DFT results

LDA predicts that 3R-GaSe (remark: without LO-TO splitting) has a highest phonon wavenumber at q = 0 (without LO–TO splitting) of 309 cm^-1. Measurements on GaSe (R3m) find a highest zone-centre phonon of 307.4 cm⁻¹ (γ, single crystal, 298 K, A1 mode, Raman scattering).
PBEsol predicts that Br6 Cd1 Pb1 Tl2 (#146) (remark: doubtful) has a mh* (harmonic average over directions) of 1.083 mₑ.
r2SCAN+SOC predicts that Cd2 La1 Mg1 (#225) has an atomic volume of 25.5 Å³/atom.
MACE-MPA-0 (machine-learned potential) predicts that Al2 Ba2 O9 Sr1 Zr1 (#164) has an atomic volume of 12.9 Å³/atom.
r2SCAN predicts that Al5 As2 P2 Sb1 (#44) (under 4 GPa pressure) (remark: without LO-TO splitting) has a highest phonon wavenumber at q = 0 (without LO–TO splitting) of 456 cm^-1.
r2SCAN+D3(BJ) predicts that Bi1 Ca1 Li1 (#186) has an atomic volume of 31.7 Å³/atom.
WC predicts that Pt1 Si3 Sr1 (#107) has a DOS within ~0.2 eV of EF of 0.306 states/eV per atom.
PET-MAD-S 1.6 (machine-learned potential) gives Al3 Ba2 In1 Se4 Te4 (#6) an arithmetic mean of the Voigt and Reuss shear moduli of 13.21 GPa, a polycrystalline Young's modulus (Hill) of 33.69 GPa, a highest Gamma-point phonon wavenumber of the calculated cell of 395.4 cm^-1, an enthalpy of mixing ΔH_mix from the Cccm end members BaAl2Se2Te2 and BaIn2Se2Te2 of 5.710 meV atom⁻¹, a Voigt-Reuss-Hill Poisson ratio ν_VRH of 0.275 and a longitudinal sound velocity vl (polycrystalline) of 3.048 km/s.
r2SCAN+rVV10 predicts that N3 Sc2 Y1 (#164) has a computed band gap Eg of 0.35 eV.
HSEsol predicts that Ti (P6/mmm) (-1.5% uniaxial strain along [0001]) has a computed band gap Eg of 0.00 eV. Measurements on unstrained Ti (hexagonal) find a band gap of 0 eV (a metal, no gap).
HSE06 gives Mn2CoAl (F-43m) an atomic volume of 13.2 Å³/atom.
rev-vdW-DF2 gives Na2CaHfTe4 (P2/m) (-0.8% biaxial strain in the (001) plane) an atomic volume of 29.8 Å³/atom.